Computed values

FePt3Zn2 (space group P4/mmm, tetragonal); r²SCAN; theoretical band gap Eg: 0.00 eV
FeIrNi2 (space group P4/mmm, tetragonal); r²SCAN; magnetization M: 1.33 μ_B/atom
Y4CoSn8 (space group Pmm2); r²SCAN; bulk elastic modulus: 66 GPa
Au2Mg2Zn (space group Immm, orthorhombic); r²SCAN; electron occupation of the 5d subshell per gold atom: 9.8; occupied Au 5d band center relative to the Fermi level: -5.26 eV; electron occupation of the 3d subshell per zinc atom: 10; occupied Zn 3d band center relative to the Fermi level: -7.66 eV